DFT results

Task: estimate the DFT (PBE) result for YGaO3 (P63/mmc) (remark: without LO-TO splitting).
Answer: top optical phonon 682 cm-1

Q: What does PET-OMAD-S (machine-learned potential) give for 4H-Ge (-3% biaxial strain in the (0001) plane) (remark: without LO-TO splitting)?
A: The top optical phonon is 299 cm-1.
In experiments on unstrained Ge (diamond type, Fd-3m), the highest zone-centre phonon is 301 cm⁻¹ (Raman scattering).